1. MnRhP4 (P2/m), neutral H at an interstitial site, 24-atom simulation cell: DFT (LDA) maximum host-atom displacement Δr_max 0.104 angstrom
2. Sn2GeSi5 (Pm), neutral Si self-interstitial, 32-atom simulation cell: DFT (LDA) maximum host-atom displacement Δr_max 0.721 angstrom
3. face-centered cubic ruthenium, neutral O at an interstitial site, 27-atom simulation cell: DFT (PBE) maximum host-atom displacement Δr_max 0.147 angstrom
4. Pb7S2Te5 (C2/m), neutral Li at an interstitial site, 42-atom simulation cell: DFT (PBEsol) maximum host-atom displacement Δr_max 0.263 angstrom
5. NbMoN2 (P-6m2), neutral C at an interstitial site, 36-atom simulation cell: DFT (PBE) maximum host-atom displacement Δr_max 0.630 angstrom
6. Zr2GeSiS2 (P-4m2), neutral Ge self-interstitial, 24-atom simulation cell: DFT (PBEsol) maximum host-atom displacement Δr_max 0.429 angstrom
7. delafossite CuRhO2 (R-3m), neutral Rh self-interstitial, 28-atom simulation cell: DFT (PBE) maximum host-atom displacement Δr_max 2.475 angstrom
8. hexagonal lithium peroxide (P63/mmc), neutral Li self-interstitial, 32-atom simulation cell: DFT (PBE) maximum host-atom displacement Δr_max 0.981 angstrom
9. Cd4Hg2S5Te (P1), neutral S self-interstitial, 24-atom simulation cell: DFT (PBE) maximum host-atom displacement Δr_max 1.124 angstrom
10. Nb5C2N3 (Cm), neutral C self-interstitial, 30-atom simulation cell: DFT (r2SCAN) maximum host-atom displacement Δr_max 0.159 angstrom
11. InAlN2 (P3m1), neutral H interstitial, 36-atom cell: DFT (PBEsol) maximum host-atom displacement Δr_max 0.609 angstrom
12. GeSi4 (R3m), neutral Si self-interstitial, 30-atom simulation cell: DFT (PBEsol) maximum host-atom displacement Δr_max 0.210 angstrom
13. WMoP3As (Cm), neutral P vacancy (next to 1 P), 36-atom simulation cell: DFT (PBEsol) maximum host-atom displacement Δr_max 0.246 angstrom
14. Sc2InGaO6 (R3), neutral O self-interstitial, 40-atom simulation cell: DFT (PBEsol) maximum host-atom displacement Δr_max 0.700 angstrom
15. MoSiC2 (P63mc), neutral C self-interstitial, 32-atom simulation cell: DFT (PBE) maximum host-atom displacement Δr_max 0.153 angstrom
16. kesterite CZTS, neutral H at an interstitial site, 32-atom simulation cell: DFT (PBE) maximum host-atom displacement Δr_max 0.672 angstrom
17. RhIrO4 (Cmmm), neutral O self-interstitial, 24-atom simulation cell: DFT (PBEsol) maximum host-atom displacement Δr_max 0.672 angstrom
18. lithium iodate (LiIO3) (P3), neutral F at an interstitial site, 30-atom simulation cell: DFT (r2SCAN) maximum host-atom displacement Δr_max 1.567 angstrom
19. TiSi3O8 (C2/m), neutral H at an interstitial site, 36-atom simulation cell: DFT (PBE) maximum host-atom displacement Δr_max 0.178 angstrom
20. AlGaN2 (P3m1), neutral Cu interstitial, 36-atom cell: DFT (PBE) maximum host-atom displacement Δr_max 0.146 angstrom
21. rutile-type silica, neutral Li at an interstitial site, 24-atom simulation cell: DFT (PBEsol) maximum host-atom displacement Δr_max 0.177 angstrom
22. B20 PtAl, neutral N at an interstitial site, 32-atom simulation cell: DFT (PBE) maximum host-atom displacement Δr_max 0.361 angstrom
23. perovskite-type rubidium niobate (Amm2), neutral O vacancy (next to 1 Nb), 30-atom simulation cell: DFT (r2SCAN) maximum host-atom displacement Δr_max 0.496 angstrom
24. Ba3TaTi2O9 (P4/mmm), neutral Ti interstitial, 30-atom cell: DFT (PBE) maximum host-atom displacement Δr_max 0.363 angstrom